Simulation summary

When an O atom (bonded to 2 In and 2 Zn at 2.03 to 2.30 Å) in low-density amorphous structure of InGaZnO₄ at 5.24 grams per cubic centimetre (quenched structure 2, no defects) is calculated with LAK on r2SCAN geometries (remark: such values missed their lab check; a learned potential made the glass; the sign means little, as η is near 1), the ¹⁷O quadrupolar coupling constant C_Q is -1.91 MHz.